Calculated properties

With AM05, we obtain for ZnTiZrN (P2/m) (remark: doubtful: it includes the strain energy of another functional's geometry) an enthalpy of mixing ΔH_mix from the R-3m end members Ti2ZnN and Zr2ZnN of 55.36 meV atom⁻¹.